{"compound": "amorphous Si2N2O with 1.7 NH2, 3.4 OH and 3.4 NH per nm²", "system": "reaction O-H* + SiH3Me → O-SiH2Me* + H2 (SiH3Me = methylsilane), 1.18 nm² cell", "method": "r²SCAN+rVV10", "remark": "one patch of a glass that a learned potential made; the slab has a lower form", "Bader charge on the reacting O atom in the transition state [e]": -1.57, "Bader charge on the reacting Si atom in the transition state [e]": 2.90}
{"compound": "bare (0001)-oriented ruthenium surface", "system": "C atom (in C6H14NSi; bonded to H, N and 2 C; one of 2 alike) of reacted SiH3(NiPr2) (split into C6H14NSi (on Ru) and 3 × H (on Ru)), adsorbed at an areal density of 0.99/nm²", "method": "RPBE ΔSCF on r²SCAN+rVV10 geometries", "remark": "not checked against measurements; other products may be lower; the hole is probably overscreened in this small cell; a charge-transfer final state, so the main line may lie higher", "core-level C 1s binding-energy shift (relative to C bonded to H, N and 2 C in gaseous SiH3(NiPr2), after adding the adsorbate-free surface's work function) [eV]": -0.52}
{"compound": "Si40O40N18C10H14 model of amorphous SiOCN with 11 at.% hydrogen", "system": "reaction Si-N + HCl → Si-Cl + H-N of one molecule with one Si-N bond, one bond of length 1.75 Å, chosen for low product energy, between the attacked Si (bound to 2 O and 2 N) and the departing N (bound to 3 Si, at 125° and 126° to the bond)", "method": "r²SCAN+rVV10", "remark": "the glass is a bond-switching model; the highest of 2 saddles; rough, as the saddle's unstable mode wasn't resolved", "ΔZPE‡ relative to the separated gas molecule and glass host [eV]": 0.14}
{"compound": "amorphous SiO2 with 4.1 OH per nm²", "system": "band of the bend of OH bonded to Si (mixed with the Si-O stretch of OH bonded to Si; motion of the slab's own bonds; the lower in wavenumber of 2 such; one mode per cell) at the reacting site before the step O-H* + O-SiH3* → (O)2SiH2* + H2 (earlier: SiH3(NiPr2) binds at O-H and loses NiPr2 as HNiPr2), 1.5 nm² cell", "method": "PBEsol", "remark": "not checked against measurements; one small patch, and a learned potential made the glass", "IIR per cell (E ⊥ surface) [km/mol]": 3.4}
{"compound": "low-density a-InGaZnO4 model with ρ = 5.24 g·cm⁻³", "system": "O atom (bonded to 1 In, 1 Ga and 2 Zn; 3.27 Å from the defect) at interstitial H (charge -1; as a hydroxyl; nearest metals Ga at 2.5 Å, In at 2.6 Å, In at 2.8 Å, In at 2.8 Å and In at 3.1 Å)", "method": "r2SCAN", "remark": "not checked against measurements; a learned potential made the glass; metals trap two of the electrons, and in HSE06 such forms are almost never as stable as charge +1; without the cell's charged background, about 0.2 eV higher per unit of positive charge; with the core hole its sign may differ", "O 1s binding energy shift without final-state effects, relative to the O average in the defect-free film [eV]": 0.18, "initial-state contribution to the O 1s binding energy shift, referenced to the same atom with no defect present [eV]": -0.19}
{"compound": "Cu at the Rh(111)/TiN(111) coincidence interface with N-terminated TiN", "system": "one solute atom per 1.00 nm², with TiN strained -0.4% and -0.4% to fit a 16:13 surface-cell match at 13.9° rotation", "method": "r2SCAN", "remark": "not checked against measurements; an idealized interface, with no sites tried inside the TiN; the host has moments that may be an artifact", "solute segregation energy to the free Rh fracture surface relative to a substitutional site in bulk Rh (negative if bound) [eV]": -0.38}
{"compound": "gas-phase dissociative ionization e⁻ + HfCl(NMe2)3 → HfCl(NMe2)2⁺ + NMe2 + 2 e⁻", "method": "r²SCAN-D4//ωB97X-D3(BJ)", "remark": "not checked against measurements", "thermodynamic threshold (T = 0 K) [eV]": 9.95}
{"compound": "barium iridium germanide Ba3Ir4Ge16", "space_group": "I4/mmm, No. 139", "system": "r2SCAN-optimized geometry", "method": "PBEsol + Boltzmann transport with a constant mean free path", "remark": "not checked against measurements", "orbital MR (B ⊥ I, Bλ = 100 T nm, three-axis average) [%]": 7.5, "orbital MR (B ⊥ I, Bλ = 1000 T nm, three-axis average) [%]": 160, "longitudinal orbital MR (three-axis average, field × mean free path = 100 T nm) [%]": 3.1, "longitudinal orbital MR (three-axis average, field × mean free path = 1000 T nm) [%]": 33}
{"compound": "amorphous TiB2 with one Ti atom replaced by Cu", "system": "site-averaged", "method": "RPBE on r²SCAN geometries", "remark": "not checked against measurements; a learned potential made the glass; some hops differ from the host atom's; sites were chosen for an easy hop of the host's atom", "binding energy to a neighboring Ti vacancy (positive = attractive) [eV]": 0.03, "vacancy-hop activation energy relative to Ti self-diffusion (migration barrier difference minus binding energy) [eV]": -1.31}
{"compound": "SiMe3(NMe2) adsorbed on β-Si3N4(0001) with 6.0 F and 6.0 NH per nm²", "system": "intact molecule, surface coverage 0.67 nm^-2", "method": "ωB97M-V//r²SCAN+rVV10", "remark": "not checked against measurements", "Ead (negative values indicate attraction to the surface) [eV]": -0.57}
{"compound": "non-crystalline SiC hydrogenated to 42 at.% H (cell formula Si40C44H60)", "system": "reaction Si-C + H2O → Si-OH + H-C of one molecule with one Si-C bond, at one 1.92 Å bond picked for a low transition state, with the attacked Si bonded to 1 H and 3 C, and the leaving C to 4 Si at angles of 82°, 110° and 130° to the bond, in the product", "method": "r²SCAN+rVV10", "remark": "the glass is a bond-switching model", "distance between the attacked Si and the leaving C [Å]": 3.16, "Si–O_mol distance at the attacked Si [Å]": 1.67, "r(O_mol···H_transferred) [Å]": 1.92, "d(C_leaving–H_transferred) [Å]": 1.10}
{"compound": "zinc-blende InP", "system": "diffusion of interstitial Si, path: the lowest for long-range travel, charge +2", "method": "HSE06", "remark": "a rival form or path lies close; the same calculation in r2SCAN missed its lab check", "lowest principal value of the migration dipole tensor, P_saddle − ⟨P_ground⟩ with the ground state averaged over its orientations (positive when it dilates the lattice) [eV]": -3.4, "ΔP2 (ΔP1 ≤ ΔP2 ≤ ΔP3), principal values of the saddle-point elastic dipole minus the orientation-averaged ground-state dipole, positive = expansive [eV]": 3.5, "maximum eigenvalue of the elastic dipole difference P_saddle − ⟨Pgs⟩, with ⟨ ⟩ the average over orientations (positive = expansive) [eV]": 11.9}
{"compound": "activated complex through which Rh(CH2CHCH2)(CO)2 and SiH2Cl2 exchange ligands in the gas phase to form RhCl(CO)2 and SiH2ClCH2CHCH2", "system": "singlet pathway, elementary step 2 of 2", "method": "ωB97X-D3(BJ)", "Rh–C distance (bond broken in the reaction) [Å]": 2.32, "Rh–C Mayer BO (bond cleaved in the reaction)": 0.87, "Si–Cl distance (bond broken in the reaction) [Å]": 3.48, "Si–Cl Mayer BO (bond cleaved in the reaction)": 0.00, "r(Rh–Cl) for the bond made in the reaction [Å]": 2.34, "Mayer bond order (MBO) of the Rh–Cl bond created during the reaction": 0.85}
{"compound": "gas-phase reaction Co(CO)2(NO)(PH3) → Co(CO)2(NO) + PH3", "method": "a collision-limit estimate on ωB97M(2)//PBE0-D3(BJ)", "remark": "not checked against measurements; the functionals disagree widely; far from the other functionals", "maximum possible log10 k∞ at 200 °C, k∞ in s⁻¹": -7.5, "maximum possible log10 k∞ at 300 °C, k∞ in s⁻¹": -3.0, "maximum possible log10 k∞ at 400 °C, k∞ in s⁻¹": 0.1}
{"compound": "a single Mo adatom on W(110) with Pd in a quarter of its top layer", "method": "r²SCAN+rVV10", "remark": "the added element's arrangement is assumed", "nearest-neighbour distance to W at the saddle point for the most facile hop [Å]": 2.29, "adatom height at the transition state of the easiest hop, relative to the clean surface's outermost atom [Å]": 1.78, "Bader charge in the transition state (TS) of the easiest hop [e]": 0.17, "Hirshfeld spin moment (absolute value) of the diffusing adatom at the top of the lowest hopping barrier [μB]": 0.77}
{"compound": "gas-phase ion-pair formation e⁻ + Hf(MeCp)2Me(OMe) → Hf(MeCp)2(OMe)⁺ + CH3⁻ + e⁻", "method": "PBE0-D3(BJ)//ωB97X-D3(BJ)", "remark": "not checked against measurements", "thermodynamic threshold (T = 0 K) [eV]": 8.04}
{"compound": "the gas-phase reaction SiCp(NMe2)3 → Si(NMe2)3 + Cp", "method": "a collision-limit estimate on r²SCAN-D4//PBE0-D3(BJ)", "remark": "not checked against measurements", "maximum possible log10 k∞ at 200 °C, k∞ in s⁻¹": -10.2, "maximum possible log10 k∞ at 300 °C, k∞ in s⁻¹": -4.8, "maximum possible log10 k∞ at 400 °C, k∞ in s⁻¹": -0.9}
{"compound": "amorphous TiO2 surface with OH groups at a density of 4.1 nm⁻², following the adsorption step Ru(DMBD)(CO)3 → Ru(DMBD)(CO)2* + CO", "system": "reaction Ru(dmbd)(CO)2* + H2 → Ru(dmbd)(CO)(H2)* + CO, cell footprint 1.46 nm²", "method": "rev-vdW-DF2//r²SCAN+rVV10", "remark": "not checked against measurements; one patch of a glass that a learned potential made", "energy of the adsorbed products relative to the separated reactants [eV]": 1.35, "overall reaction energy, separated reactants to separated products [eV]": 1.46, "reaction energy for desorption of the gaseous product [eV]": 0.12}
{"compound": "vacuum-separated ZrO2 (110) slab containing 8 cation layers and constructed from the monoclinic structure (space group P21/c)", "system": "O → 2 F substitution, 2 per 39 Å² on each side", "method": "r²SCAN+rVV10", "remark": "not checked against measurements", "d_1,2 (cation layers numbered from the surface, mean of both surfaces) [Å]": 1.579, "d_2,3 (cation layers numbered from the surface, mean of both surfaces) [Å]": 2.072, "d_3,4 (cation layers numbered from the surface, mean of both surfaces) [Å]": 1.552, "d_4,5 (cation layers numbered from the surface, mean of both surfaces) [Å]": 2.096}
{"compound": "intermetallic Y2Al", "space_group": "Pnma, No. 62", "system": "geometry optimized at the r²SCAN level, axis convention b < a < c", "method": "r²SCAN + Boltzmann transport with a constant mean free path", "remark": "this method missed its lab check; the bands' parts of the mean Hall coefficient nearly cancel, so unequal scattering could change even its sign", "ordinary low-field Hall coefficient RH for B ∥ a at 295 K (negative for electrons) [×10⁻¹⁰ m³/C]": 1.02, "295 K ordinary Hall coeff. (low field, B along b, − for electrons, + for holes) [×10⁻¹⁰ m³/C]": 4.62, "ordinary Hall coefficient R0 in the low-field limit (T = 295 K, H ∥ c, negative for electrons) [×10⁻¹⁰ m³/C]": -11.5, "low-field ordinary Hall constant at 295 K, averaged over field directions (positive if hole-like) [×10⁻¹⁰ m³/C]": -1.94}
{"compound": "clean Si(001)-2×1, with its top layer of As", "system": "reaction 2 As (top layer) → As2(g) + a dimer vacancy (desorption of a group V dimer) at the two atoms of one dimer (bare As and bare As), 2.36 nm² cell", "method": "RPBE//r²SCAN+rVV10", "remark": "not checked against measurements; for the first to leave a perfect terrace; its electronic state is in doubt; no saddle was found", "Ea [eV]": 5.42}
{"compound": "amorphous In-Ga-Zn oxide (In:Ga:Zn = 1:1:2)", "system": "Zn atom (bonded to 4 O; 2.59 Å from the defect) at interstitial H (charge +1; as a hydroxyl; nearest metals Ga at 2.5 Å, Zn at 2.6 Å, Zn at 2.6 Å, Ga at 2.7 Å and In at 2.7 Å)", "method": "r2SCAN", "remark": "not checked against measurements; a learned potential made the glass; without the cell's charged background, about 0.2 eV higher per unit of positive charge; with the core hole its sign may differ", "Zn 1s binding energy shift without final-state effects, relative to the Zn average in the defect-free film [eV]": -0.24, "initial-state contribution to the Zn 1s binding energy shift, referenced to the same atom with no defect present [eV]": 0.36}
{"compound": "perovskite modification of GdScO3", "system": "epitaxial (001) film at 0% misfit strain, P21/m symmetry, apc ≤ bpc, single-domain state at 0 K, strain held fixed", "method": "LDA", "remark": "not checked against measurements; functionals give different space groups", "smallest eigenvalue of the static dielectric tensor": 21.1, "second-largest eigenvalue of the total (electronic + ionic) dielectric tensor": 24.7, "largest principal component of the total (electronic + ionic) static dielectric tensor": 26.1}
{"compound": "the gas-phase ion-pair formation e⁻ + MeCHO → CH3CO⁺ + H⁻ + e⁻", "system": "parent molecule: acetaldehyde", "method": "r²SCAN-D4//ωB97X-D3(BJ)", "remark": "not checked against measurements", "thermodynamic threshold (T = 0 K) [eV]": 9.99}
{"compound": "electron-attachment-induced NH2 loss from gas-phase Rh(NH2)3 giving Rh(NH2)2⁻", "method": "CCSD(T)//ωB97X-D3(BJ)", "remark": "not checked against measurements; a ground state's spin is unsure", "thermodynamic threshold (T = 0 K) [eV]": 1.69}
{"compound": "Al(N(CH3)2)3Cl* → Al(N(CH3)2)3* + Cl* on the Al/Ir-terminated IrAl(110) surface", "method": "rev-vdW-DF2", "remark": "this method missed its lab check", "activation energy (Ea) relative to the adsorbed reactant state [eV]": 1.10}
{"compound": "gas-phase dissociative electron attachment e⁻ + HfCp(NH2) → HfCp⁻ + NH2", "method": "ωB97M-V//ωB97X-D3(BJ)", "remark": "not checked against measurements; spin-contaminated", "thermodynamic threshold (T = 0 K) [eV]": 4.29}
{"compound": "gas-phase dissociative ionization e⁻ + GeMe3(NHtBu) → GeMe3⁺ + NHtBu + 2 e⁻", "method": "ωB97M-V//ωB97X-D3(BJ)", "remark": "not checked against measurements", "thermodynamic threshold (T = 0 K) [eV]": 9.77}
{"compound": "Si(100)-(2×1), with one NH2 and one H on each dimer, and every NH2 on the same side of the row", "system": "reaction NH2* + BuSH → SBu* + NH3 (BuSH = butanethiol), 1.18 nm² cell, gas at 10 Pa", "method": "transition-state theory on r²SCAN+rVV10", "remark": "this method missed its lab check on sticking probabilities", "Arrhenius Ea of the reaction from the adsorbed state at 250 °C [eV]": 0.56, "log10 of the prefactor of the reaction from the adsorbed state in s⁻¹ at 250 °C": 10.2, "log10 of the first-order rate constant for reaction of the adsorbed species, in s⁻¹, at 250 °C": 4.8, "log10 of the backward rate constant (s⁻¹) at 250 °C": 4.2, "log10 of the probability of reaction per gas-surface collision at 250 °C": -7.7}
{"compound": "fluorine substituting for nitrogen at the 180-degree domain wall on (10-10) in wurtzite GaN", "system": "zigzag inversion domain boundary (IDB*), charge state q = +2, one defect per 99 Å² of wall", "method": "r²SCAN+rVV10", "remark": "not checked against measurements; uncorrected for its images' field, which can attract the wall", "defect-to-DW binding energy (positive means attraction) [eV]": 0.365, "absolute difference in defect energy between the two domains [eV]": 0.000}
{"compound": "a-HfO2 with a surface OH coverage of 6.7 per nm²", "system": "reaction O-H* + Hf(MeCp)2Me2 → O-Hf(MeCp)2Me* + CH4 (Hf(MeCp)2Me2 = dimethylbis(methylcyclopentadienyl)hafnium) at a full inhibitor layer of aniline (bound by aniline + OH* → C6H6N* + H2O; 4.2 per nm²), cell footprint 1.19 nm²", "method": "HSE06-D3(BJ)//r²SCAN+rVV10", "remark": "not checked against measurements; from a constrained structure, not a true saddle; one patch of a glass that a learned potential made", "ETS − E(separated reactants) [eV]": 4.44, "TS energy on the inhibited surface relative to that on the uninhibited surface, each at its best site [eV]": 5.06}
{"compound": "gaseous InCl2(dmp)", "system": "name: dichloro(3-dimethylaminopropyl)indium", "method": "ωB97X-D3(BJ)", "ZPVE [eV]": 4.693}